3C-SiC [F-43m], substitutional Re on the C site (ReC) by HSE06 hybrid DFT -> d_min(Re–Si), q = 0 2.19 Å, displacement of Re from the lattice site in charge state 0 1.03 Å